We ran HSE06+SOC on the In0.0625Al0.125Ga0.8125As0.75P0.25/GaAsP (18.75% P) heterojunction, strained to GaAs (001) and found that its electron barrier from In0.0625Al0.125Ga0.8125As0.75P0.25 into GaAs0.8125P0.1875 is -0.0491 eV, its hole barrier from In0.0625Al0.125Ga0.8125As0.75P0.25 into GaAs0.8125P0.1875 is -0.0957 eV, its calculated Eg(In0.0625Al0.125Ga0.8125As0.75P0.25) is 1.60 eV and its calculated Eg(GaAs0.8125P0.1875) is 1.46 eV.
When the InAlAs (6.25% In)/In0.1875Al0.375Ga0.4375As0.8125Sb0.1875 heterojunction, strained to In0.75Al0.25P (001) is calculated with HSE06+SOC, the electron barrier from In0.0625Al0.9375As into In0.1875Al0.375Ga0.4375As0.8125Sb0.1875 is -0.0399 eV, the hole barrier from In0.0625Al0.9375As into In0.1875Al0.375Ga0.4375As0.8125Sb0.1875 is -0.550 eV, the calculated Eg(In0.0625Al0.9375As) is 1.84 eV and the calculated Eg(In0.1875Al0.375Ga0.4375As0.8125Sb0.1875) is 1.25 eV.
We ran a dielectric-dependent hybrid+SOC on the LaGaO3/CaTiO3 heterojunction, strained to SrTiO3 (001) (remark: this method failed a lab check: barrier for electrons) and found that its electron barrier from LaGaO3 into CaTiO3 is -1.75 eV.
We ran a dielectric-dependent hybrid+SOC on the YInO3/YLuO3 heterojunction, strained to BaSn0.5Ti0.5O3 (001) (remark: this method failed a lab check: barrier for electrons) and found that its electron barrier from YInO3 into YLuO3 is 2.05 eV.
When the Si0.625Ge0.25Sn0.125/Si0.875Ge0.09375Sn0.03125 heterojunction, strained to Si (001) is calculated with HSE06+SOC, the electron barrier from Si0.625Ge0.25Sn0.125 into Si0.875Ge0.09375Sn0.03125 is -0.0315 eV, the hole barrier from Si0.625Ge0.25Sn0.125 into Si0.875Ge0.09375Sn0.03125 is 0.457 eV, the calculated Eg(Si0.625Ge0.25Sn0.125) is 0.477 eV and the calculated Eg(Si0.875Ge0.09375Sn0.03125) is 0.903 eV.
We ran HSE06+SOC on the In0.75Ga0.25As0.8125P0.1875/InP heterojunction, strained to InP (110) and found that its electron barrier from In0.75Ga0.25As0.8125P0.1875 into InP is 0.299 eV, its hole barrier from In0.75Ga0.25As0.8125P0.1875 into InP is 0.440 eV, its calculated Eg(In0.75Ga0.25As0.8125P0.1875) is 0.646 eV and its calculated Eg(InP) is 1.38 eV.
We ran HSE06+SOC on the InGaP (75% In)/InP heterojunction, strained to In0.75Ga0.25P (110) and found that its electron barrier from In0.75Ga0.25P into InP is -0.0204 eV, its hole barrier from In0.75Ga0.25P into InP is -0.113 eV, its calculated Eg(In0.75Ga0.25P) is 1.56 eV and its calculated Eg(InP) is 1.43 eV.
When In0.25Al0.75As0.4375Sb0.5625/InP on In0.5Al0.5As(001) is calculated with HSE06+SOC, the electron barrier from In0.25Al0.75As0.4375Sb0.5625 into InP is -0.657 eV, the hole barrier from In0.25Al0.75As0.4375Sb0.5625 into InP is 0.712 eV, the calculated Eg(In0.25Al0.75As0.4375Sb0.5625) is 1.33 eV and the calculated Eg(InP) is 1.39 eV.
We ran HSE06+SOC on the SiGe (96.875% Ge)/SiGe (18.75% Ge) heterojunction, strained to Si (110) and found that its electron barrier from Si0.03125Ge0.96875 into Si0.8125Ge0.1875 is -0.104 eV and its calculated Eg(Si0.8125Ge0.1875) is 0.955 eV.
Experiment gives the interface of Ge with Si a conduction band offset of 0.16 eV (Si's edge is the higher, average over several interfaces, amorphous or crystalline overlayers, photoemission). Experiment gives the interface of Si with Ge a valence band offset of 0.228 eV (in size, 298 K, n-Ge on p-Si heterojunction, capacitance-voltage). We ran HSE06+SOC on the Si/Ge heterojunction, strained to Si (110) and found that its electron barrier from Si into Ge is 0.144 eV, its hole barrier from Si into Ge is -1.09 eV, its calculated Eg(Si) is 1.12 eV and its calculated Eg(Ge) is 0.173 eV.
When GaSb/InAs0.75P0.0625Sb0.1875 on AlAs0.125Sb0.875(110) is calculated with HSE06+SOC, the electron barrier from GaSb into InAs0.75P0.0625Sb0.1875 is -0.826 eV, the hole barrier from GaSb into InAs0.75P0.0625Sb0.1875 is 0.407 eV, the calculated Eg(GaSb) is 0.600 eV and the calculated Eg(InAs0.75P0.0625Sb0.1875) is 0.182 eV.
When the La0.5Bi0.5AlO3/KTa0.25Sb0.75O3 heterojunction, strained to NaTaO3 (001) is calculated with a dielectric-dependent hybrid+SOC (remark: this method failed a lab check: barrier for electrons), the electron barrier from La0.5Bi0.5AlO3 into KTa0.25Sb0.75O3 is -1.88 eV.
We ran HSE06+SOC on the ZnCdSe (68.75% Zn)/Zn0.5625Cd0.1875Mg0.25S0.4375Se0.125Te0.4375 heterojunction, strained to Zn0.75Cd0.25Se (001) and found that its electron barrier from Zn0.6875Cd0.3125Se into Zn0.5625Cd0.1875Mg0.25S0.4375Se0.125Te0.4375 is 0.437 eV, its hole barrier from Zn0.6875Cd0.3125Se into Zn0.5625Cd0.1875Mg0.25S0.4375Se0.125Te0.4375 is -0.334 eV, its calculated Eg(Zn0.6875Cd0.3125Se) is 1.91 eV and its calculated Eg(Zn0.5625Cd0.1875Mg0.25S0.4375Se0.125Te0.4375) is 2.01 eV.
When the InGaP (50% In)/InAlP (25% In) heterojunction, strained to GaAs (001) is calculated with HSE06+SOC, the electron barrier from In0.5Ga0.5P into In0.25Al0.75P is -0.227 eV, the hole barrier from In0.5Ga0.5P into In0.25Al0.75P is 0.336 eV, the calculated Eg(In0.5Ga0.5P) is 1.94 eV and the calculated Eg(In0.25Al0.75P) is 2.05 eV.
We ran HSE06+SOC on the GaSb/InGaAs (56.25% In) heterojunction, strained to InAs0.8125P0.1875 (110) and found that its electron barrier from GaSb into In0.5625Ga0.4375As is -1.05 eV, its hole barrier from GaSb into In0.5625Ga0.4375As is 0.588 eV, its calculated Eg(GaSb) is 0.662 eV and its calculated Eg(In0.5625Ga0.4375As) is 0.201 eV.
When the InAlAs (56.25% In)/InP heterojunction, strained to InP (001) is calculated with HSE06+SOC, the electron barrier from In0.5625Al0.4375As into InP is -0.139 eV, the hole barrier from In0.5625Al0.4375As into InP is 0.230 eV, the calculated Eg(In0.5625Al0.4375As) is 1.29 eV and the calculated Eg(InP) is 1.38 eV.